harmonic transition-state theory on rev-vdW-DF2 predicts that splitting of CH2NH2* into co-products CH2* and NH2* on the (111) face of platinum (remark: this method missed its lab check on barriers) has a log10(kf/s⁻¹) at 200 °C of -4.8, a log10(kf/s⁻¹) at 300 °C of -1.4, a log10(kf/s⁻¹) at 400 °C of 1.0 and a lg(k_rev/s⁻¹) at 300 °C, site-normalised, unit coverages of 2.9.
RPBE predicts that a 2-atom Nb cluster on Ir(111) (lowest form found, unreacted with the surface) (remark: the same calculation in r2SCAN+rVV10 missed its lab check) has a per-atom dissociation energy of the supported cluster into isolated adatoms of -0.25 eV, an adatom detachment energy (one atom, final state an isolated adatom) of -0.50 eV, an excess energy per atom relative to the bulk metal of 0.06 eV and an average energy per atom needed to remove all atoms of the cluster from the surface to vacuum as free atoms of 6.33 eV.